Calculated properties

We ran RPBE at r2SCAN's lattice on O_N-Si_N in beta-silicon nitride (charge -1, C1 symmetry, atom: the defect's O, with 2 Si as neighbours) and found that its single-atom (Einstein) wavenumber (stiffest axis, with all other atoms held) is 926 cm-1. We ran r2SCAN on an O atom (bonded to 2 In and 2 Zn; 3.67 Å from the defect) at interstitial H (charge -1; as a hydroxyl; nearest metals Zn at 2.6 Å, In at 2.7 Å, In at 2.8 Å, Zn at 2.9 Å and In at 3.1 Å) in amorphous InZnO_x (In/Zn = 2/1) (remark: not checked against measurements; a learned potential made the glass; it may ionize in a larger cell; metals trap two of the electrons, and in HSE06 such forms are almost never as stable as charge +1; without the cell's charged background, about 0.2 eV higher per unit of positive charge; with the core hole its sign may differ) and found that its initial-state O 1s binding-energy shift (relative to its element's mean in the defect-free film) is 0.04 eV and its initial-state O 1s binding-energy shift (relative to the same atom without the defect) is -0.02 eV. We ran harmonic transition-state theory on rev-vdW-DF2 on the reaction SiH2N(CH3)2* → N(CH3)2* + SiH2* on Si-terminated MnP-type RhSi(011) (axes b < a < c) (remark: this method missed its lab check on barriers) and found that its log10 of the forward rate constant in s⁻¹ (200 °C) is 7.6, its log10 of the forward rate constant in s⁻¹ (300 °C) is 8.6, its log10 of the forward rate constant in s⁻¹ (400 °C) is 9.4 and its log10 of the backward rate constant in s⁻¹ (300 °C, per site at unit coverages) is 11.4. When the aqueous half-reaction [RuO(H2O)5]²⁺ + H⁺ + e⁻ ⇌ [Ru(OH)(H2O)5]²⁺ is calculated with LC-ωPBE-D3(BJ)/SMD//B3LYP-D4 with no outer waters (remark: the same calculation in ωB97M-V/SMD missed its lab check; the method's mean absolute error on like measurements is 0.44 V), the standard reduction potential vs SHE is 1.23 V.